First-principles data

BeCd6Se7 [#146]
functional: DD-r2SCANH
calculated band gap Eg: 1.95 eV

Sn7Si [Cm]
functional: AM05
electronic DOS in a window of about ±0.2 eV centered on the Fermi energy: 0.067 states/eV per atom

CClN [#59]
functional: HSE06+D3
calculated minimum direct energy gap: 7.438 eV

CrSn2 [#180], +1.5% (0001) biaxial strain, out-of-plane dimension fixed
functional: SevenNet-0 (machine-learned potential)
total energy per atom referenced to zero strain: 3.507 meV/atom
average in-plane normal stress (+ tensile, − compressive): 1.614 GPa